First-principles data

tetragonal Au1 Ni5 Sn2 (I4/mmm, tetragonal) | LAK (remark: doubtful: the average over energy may be far from the value at the Fermi level itself, and can even change the other way) | density of states within about 0.2 eV of the Fermi level 0.550 states/eV per atom
GaAl4N2As3 (R3m), -0.75% biaxial strain in the (0001) plane | r²SCAN | density of states within about 0.2 eV of the Fermi level 0.042 states/eV per atom | energy relative to the unstrained cell 1.250 meV/atom | mean in-plane stress, positive in tension -1.526 GPa
cubic Ag1 Mg2 Pt1 (Fm3̄m, cubic) | r²SCAN | density of states within about 0.2 eV of the Fermi level 0.294 states/eV per atom | mean Fermi velocity 11.11 10⁵ m/s | Drude plasma energy (mean over directions) 7.770 eV | resistivity times mean free path, ρλ (mean over directions) 9.378 10⁻¹⁶ Ω m²
L12 TiPd3 (Pm-3m), -1.5% biaxial strain in the (111) plane | AM05 (remark: doubtful: the average over energy may be far from the value at the Fermi level itself, and can even change the other way) | density of states within about 0.2 eV of the Fermi level 0.568 states/eV per atom
tetragonal Ge1 Mo1 Y1 (P4/nmm, tetragonal) | HSE | density of states within about 0.2 eV of the Fermi level 0.437 states/eV per atom | spin polarisation near the Fermi level -43.81 % | largest spin moment on one atom 0.197 μB
rhombohedral Ga1 La4 Mg3 (R3̄m, rhombohedral), at 3 GPa | BEEF-vdW | density of states within about 0.2 eV of the Fermi level 1.026 states/eV per atom
cubic Cu1 Mg1 Sc1 Sn1 (F4̄3m, cubic) | SOGGA11 (remark: doubtful) | density of states within about 0.2 eV of the Fermi level 0.423 states/eV per atom | mean Fermi velocity 4.469 10⁵ m/s
tetragonal Ba2 O4 Ta1 (I4/mmm, tetragonal) | r2SCAN+D3(BJ) | density of states within about 0.2 eV of the Fermi level 0.300 states/eV per atom
tetragonal Al2 Mo1 Ni1 (P4/mmm, tetragonal) | HISS | density of states within about 0.2 eV of the Fermi level 0.117 states/eV per atom | Poisson's ratio (Hill average) 0.261 | longitudinal speed of sound in a polycrystal 7.109 km/s | transverse speed of sound in a polycrystal 4.042 km/s | elastic Debye temperature 564.6 K
rutile-type RuO₂, +1.5% uniaxial strain along [100] | optB86b-vdW | density of states within about 0.2 eV of the Fermi level 0.593 states/eV per atom
cubic Cu2 Ru1 Ti1 (F4̄3m, cubic) | GGA-PBEsol | density of states within about 0.2 eV of the Fermi level 0.330 states/eV per atom | mean Fermi velocity 3.519 10⁵ m/s
cubic Co4 Nb1 Ni1 (F4̄3m, cubic) | r²SCAN | density of states within about 0.2 eV of the Fermi level 1.147 states/eV per atom | spin polarisation near the Fermi level -58.18 % | largest spin moment on one atom 1.781 μB
rhombohedral S1 Si1 Te1 (R3̄m, rhombohedral), +1.5% biaxial strain in the (0001) plane | rev-vdW-DF2 | density of states within about 0.2 eV of the Fermi level 0.367 states/eV per atom | energy relative to the unstrained cell 4.661 meV/atom | mean in-plane stress, positive in tension 2.089 GPa
hexagonal Cu2 Ga3 La1 (P6/mmm, hexagonal), -0.8% biaxial strain in the (10-10) plane | GGA-PBEsol | density of states within about 0.2 eV of the Fermi level 0.311 states/eV per atom | energy relative to the unstrained cell 1.205 meV/atom | mean in-plane stress, positive in tension -1.388 GPa
orthorhombic Ag3 Cd2 (Immm, orthorhombic) | GGA-PBEsol | density of states within about 0.2 eV of the Fermi level 0.270 states/eV per atom
orthorhombic Ge1 Ti1 (Pnma, orthorhombic) | WC | density of states within about 0.2 eV of the Fermi level 0.320 states/eV per atom
CsCl-type RhIn (Pm-3m), -0.8% biaxial strain in the (110) plane | WC | density of states within about 0.2 eV of the Fermi level 0.609 states/eV per atom | mean Fermi velocity 4.005 10⁵ m/s
trigonal Ga3 Pt2 (P3̄m1, trigonal) | r²SCAN | density of states within about 0.2 eV of the Fermi level 0.229 states/eV per atom
monoclinic As1 Bi3 Nb1 Ta3 (Cm, monoclinic) | LDA | density of states within about 0.2 eV of the Fermi level 0.352 states/eV per atom
tetragonal Ag1 Al4 (I4/mmm, tetragonal), on the lattice of CuAl4 | GGA-PBEsol | density of states within about 0.2 eV of the Fermi level 0.309 states/eV per atom
tetragonal Rh1 Ti2 (I4/mmm, tetragonal), -0.5% biaxial strain in the (100) plane | r2SCAN+D3(BJ)-ATM | density of states within about 0.2 eV of the Fermi level 0.424 states/eV per atom | mean Fermi velocity 4.396 10⁵ m/s | energy relative to the unstrained cell 0.790 meV/atom | mean in-plane stress, positive in tension -1.661 GPa
orthorhombic C1 Ga1 Ti3 (Cmcm, orthorhombic), -1.6% uniaxial strain along [001] | r²SCAN | density of states within about 0.2 eV of the Fermi level 0.616 states/eV per atom | energy relative to the unstrained cell 3.487 meV/atom | uniaxial stress, positive in tension -5.037 GPa
beta-Sn, -1% biaxial strain in the (110) plane | PBEsol+D3(BJ) | density of states within about 0.2 eV of the Fermi level 0.436 states/eV per atom | mean Fermi velocity 13.41 10⁵ m/s | Drude plasma energy (mean over directions) 9.423 eV | resistivity times mean free path, ρλ (mean over directions) 8.127 10⁻¹⁶ Ω m² | energy relative to the unstrained cell 1.968 meV/atom | mean in-plane stress, positive in tension -1.245 GPa
hexagonal Rh1 Ru1 Ta1 (P6₃/mmc, hexagonal) | r²SCAN | density of states within about 0.2 eV of the Fermi level 0.467 states/eV per atom